{"compound": "monoclinic B4C", "space_group": "No. 8", "system": "N(i) defect", "method": "r2SCAN with HSE06 band edges", "remark": "a lower state may be missing; the host's gap may be too narrow", "transition level above valence band (0/-1) [eV]": 1.32, "transition level below conduction band (0/-1) [eV]": 2.47}
{"compound": "Si-I", "system": "Va(Si)-H(i) associate, charge 0, Cs symmetry, local vibrational mode: the highest of 3, mainly a stretch of Si-H", "method": "RPBE at r2SCAN's lattice", "harmonic wavenumber (64-site cell, one k-point) [cm-1]": 2057}
{"compound": "a-SiO2 slab with 4.1 surface OH per nm²", "system": "reaction O-H* + Hf(NMe2)4 → O-Hf(NMe2)3* + HNMe2 (Hf(NMe2)4 = tetrakis(dimethylamido)hafnium) at a full inhibitor layer of 1,2,4-triazole (bound by triazole + OH* → C2H2N3* + H2O; 3.4 per nm²), less one molecule per cell,, 1.45 nm² cell, gas at 10 Pa", "method": "transition-state theory on HSE06-D3(BJ)//r2SCAN+rVV10", "remark": "not checked against measurements; from a constrained structure, not a true saddle; one patch of a glass that a learned potential made; the slab has a lower form; with estimated vibrations", "log10 of the reverse rate constant in s⁻¹ (250 °C)": 11.2, "log10 of the reaction probability per collision (250 °C)": 0.0}
{"compound": "BuNH2 adsorbed on β-Si3N4(0001) with 6.0 NH2 and 6.0 NH per nm²", "system": "coverage 0.67 per nm², intact", "method": "r2SCAN+rVV10", "shortest nonbonded distance from adsorbate H to surface N [Å]": 2.48}
{"compound": "interfacial C in the Cu(111)/N-TaN(0001) coincidence interface (N-terminated TaN, WC structure type)", "system": "one solute atom per 0.66 nm², matched at 4:3 surface cells, rotated by 30°, TaN strained by -0.6% and -0.6%", "method": "DFT (r2SCAN)", "remark": "this method missed its lab check; an idealized interface, with no sites tried inside the TaN; the fracture surfaces are metastable", "Rice-Wang change in the work of separation per solute atom (negative if embrittling) (solute on the Cu fracture surface) [eV]": 0.05, "change in the work of separation per area (solute on the Cu fracture surface) [J/m²]": 0.01}
{"compound": "Ag", "space_group": "Fm-3m", "system": "H trapped at a vacancy, H next to 5 Ag", "method": "PBEsol on rescaled r2SCAN geometries", "binding energy of interstitial H to the vacancy (positive if they attract, without zero-point energy) [eV]": 0.16, "binding energy of interstitial H to the vacancy (positive if they attract, with zero-point energy from r2SCAN) [eV]": 0.15}
{"compound": "amorphous multicomponent oxide with In, Ga and Zn cations in a mole ratio of 2:1:2", "system": "O atom (bonded to 1 In and 2 Ga; 1.79 Å from the defect) at interstitial H (charge +1; as a hydroxyl; nearest metals Ga at 2.3 Å, Zn at 2.5 Å, In at 2.5 Å, Ga at 2.6 Å and Zn at 2.9 Å)", "method": "DFT (r2SCAN)", "remark": "not checked against measurements; a learned potential made the glass; without the cell's charged background, about 0.2 eV higher per unit of positive charge; with the core hole its sign may differ", "initial-state O 1s binding-energy shift (relative to its element's mean in the defect-free film) [eV]": 0.31, "initial-state O 1s binding-energy shift (relative to the same atom without the defect) [eV]": 0.15}
{"compound": "cubic HfN", "space_group": "No. 225", "system": "Si(i) defect", "method": "PBEsol on r2SCAN geometries", "remark": "not checked against measurements; it pushes an atom of N off its site", "solution energy (against bulk Si) [eV]": 7.51}
{"compound": "amorphous multicomponent oxide with In, Ga and Zn cations in a mole ratio of 1:4:1", "system": "Ga atom (bonded to 4 O at 1.84 to 1.87 Å), defect-free, quenched sample 1", "method": "DFT (r2SCAN)", "remark": "such values missed their lab check; a learned potential made the glass", "quadrupole coupling C_Q of ⁷¹Ga [MHz]": 24.3, "field-gradient asymmetry η": 0.66}
{"compound": "bare Mo(110)", "system": "MoO2Cl2 adsorbed on a full inhibitor layer of trichloro(propyl)silane (bound by Si(nPr)Cl3 → SiC3H7* + 3 Cl*; 2.0 per nm²), 1.54 nm² cell", "method": "rev-vdW-DF2//r2SCAN+rVV10", "remark": "not checked against measurements; it binds more strongly between the inhibitors", "molecular adsorption energy (negative if bound) [eV]": -0.52}
{"compound": "C2H4* dissociation to 2 CH2* on the Al termination of Al3Ti(110)", "method": "rev-vdW-DF2", "remark": "this method missed its lab check", "activation barrier from the adsorbed reactant [eV]": 1.27, "energy of the transition state relative to the gas-phase reactant [eV]": 0.79}
{"compound": "amorphous Al2O3 with 7.2 OH per nm²", "system": "trimethylamine adsorbed, 1.11 nm² cell", "method": "transition-state theory on ωB97M-V//r2SCAN+rVV10", "remark": "not checked against measurements; one patch of a glass that a learned potential made; the slab has a lower form", "Arrhenius activation energy of molecular desorption (250 °C) [eV]": 1.34, "log10 of the rate constant of molecular desorption in s⁻¹ (150 °C)": 1.4, "log10 of the rate constant of molecular desorption in s⁻¹ (250 °C)": 4.5, "log10 of the rate constant of molecular desorption in s⁻¹ (350 °C)": 6.6, "log10 of the rate constant of molecular desorption in s⁻¹ (450 °C)": 8.0}
{"compound": "monoclinic P21/c Hf0.5Zr0.5O2 doped with 6.25% Te on the cation sites", "system": "stress-free, one quasi-random Hf15Zr15Te2O64 cell", "method": "r2SCAN+rVV10", "mean Bader charge of Te [e]": 2.49, "mean Bader charge of Hf [e]": 2.72, "mean Bader charge of Zr [e]": 2.69, "mean Bader charge of O [e]": -1.35}
{"compound": "inward diffusion of C at the Al/Co-terminated CoAl(110) surface", "system": "1.5 C atoms/nm², from its most stable site on the surface to that up to 2.15 Å deep", "method": "BEEF-vdW + harmonic transition-state theory on rescaled rev-vdW-DF2 geometries and vibrations", "remark": "not checked against measurements", "log10 of the rate constant in s⁻¹ (200 °C)": -0.7, "log10 of the rate constant in s⁻¹ (300 °C)": 1.7, "log10 of the rate constant in s⁻¹ (400 °C)": 3.4}
{"compound": "tricarbonyl(2,3-dimethylbutadiene)ruthenium adsorbed on bare RuO2(110)", "system": "coverage 0.85 per nm², intact", "method": "vdW-DF2", "shortest bond from adsorbate C to surface O [Å]": 1.30}
{"compound": "gas-phase reaction MoOI2⁻ → MoI2 + O⁻", "method": "ωB97M-V//ωB97X-D3(BJ)", "remark": "not checked against measurements; unsure, as CCSD(T) disagrees", "dissociation energy at 0 K [eV]": 7.46}
{"compound": "amorphous InGaZnO4 (a-InGaZnO4)", "system": "O atom (neighbours Ga at 1.86 Å (which has 5 O), Zn at 1.97 Å (4 O), Zn at 2.14 Å (5 O), In at 2.20 Å (5 O)), defect-free, quenched sample 6", "method": "HSE06 ΔSCF on r2SCAN geometries", "remark": "not checked against measurements; a learned potential made the glass", "core-level O 1s binding-energy shift (relative to its element's mean in the defect-free film) [eV]": 0.03}
{"compound": "gaseous WCl(NH2)", "system": "name: amidochlorotungsten", "method": "ωB97M-V//ωB97X-D3(BJ)", "remark": "a ground state's spin is unsure", "electronic energy of the triplet relative to the quintet [eV]": 0.12}
{"compound": "reactant complex (RC) of the protolysis RhCl(PF3)2(g) + HCOOH(g) → Rh(HCOO)(PF3)2(g) + HCl(g)", "system": "singlet", "method": "ωB97X-D3(BJ)", "H-Cl distance (bond that the reaction forms) [Å]": 1.94, "H-Cl Mayer bond order (bond that the reaction forms)": 0.20}
{"compound": "Mo in place of one Si atom 2.1 Å below the Sc-terminated ScSi(010) surface", "system": "axes c < a < b, Mo relaxes off the site", "method": "rev-vdW-DF2", "remark": "this method missed its lab check on pure metals; a host atom moved far off its site", "substitution energy (Mo taken from solid Mo, Si returned to solid Si) [eV]": 2.71, "segregation energy (from the like site 5.4 Å deep, negative if this site is favored) [eV]": -0.51}
{"compound": "gas-phase ion-pair formation e⁻ + SnMe3(CF3) → SnMe2(CF3)⁺ + CH3⁻ + e⁻", "method": "PBE0-D3(BJ)//ωB97X-D3(BJ)", "remark": "not checked against measurements", "thermochemical threshold energy at 0 K [eV]": 10.08}
{"compound": "zinc-blende InP", "system": "Va(In) defect, charge -2, spin 1/2, about C3v symmetry, nucleus: P with 3 In at 2.51 to 2.53 Å, 4.0 Å from the atom with the most spin, mean of 3 alike", "method": "r2SCAN on HSE06 geometries", "net spin on the atom (in its Voronoi cell) [electrons]": 0.021}
{"compound": "upward diffusion of subsurface hydrogen at the Al/Ni-terminated (110) facet of NiAl", "system": "the most weakly bound atom of an adsorbed layer of 10.0 H atoms/nm² (7 per cell), with the others left on the surface, from its most stable site up to 2.15 Å deep to that on the surface, no tunneling", "method": "RPBE + harmonic transition-state theory on rescaled rev-vdW-DF2 geometries and vibrations", "remark": "not checked against measurements", "log10 of the rate constant in s⁻¹ (200 °C)": 8.3, "log10 of the rate constant in s⁻¹ (300 °C)": 9.2, "log10 of the rate constant in s⁻¹ (400 °C)": 9.7}
{"compound": "gaseous CF3CH=CHCF3", "system": "name: (E)-1,1,1,4,4,4-hexafluoro-2-butene", "method": "binary-encounter-Bethe (BEB) theory on Hartree-Fock orbitals with an ωB97M-V threshold", "remark": "not checked against measurements", "total electron-impact ionization cross section at 12 eV [Å²]": 0.00773, "total electron-impact ionization cross section at 15 eV [Å²]": 0.268, "total electron-impact ionization cross section at 20 eV [Å²]": 1.10, "total electron-impact ionization cross section at 30 eV [Å²]": 4.38, "total electron-impact ionization cross section at 50 eV [Å²]": 8.60, "total electron-impact ionization cross section at 70 eV [Å²]": 10.5}